DFT results

According to optB88-vdW//rev-vdW-DF2, the reaction Ru(acac)2(CO)2* → Ru(acac)(CO)2* + acac* on Ru(0001) precovered with 7.5 O per nm² (1.59 nm² cell, acac: acetylacetonate) (remark: the same calculation in rev-vdW-DF2 missed its lab check on clean surfaces' barriers; any barrier to entering the layer is left out; only an estimate, as no saddle converged) has an Ea,app (from the gas-phase reactant) of -1.18 eV.
According to RPBE//rev-vdW-DF2, the reaction N2H4* → 2 NH2* on Ir(111) precovered with 7.8 CO per nm² (1.03 nm² cell) (remark: the layer rearranges into a higher form than its reference, and a lower one may exist; any barrier to entering the layer is left out; the saddle is mainly another motion than the bond's breaking) has an Ea,app (from the gas-phase reactant) of 0.67 eV.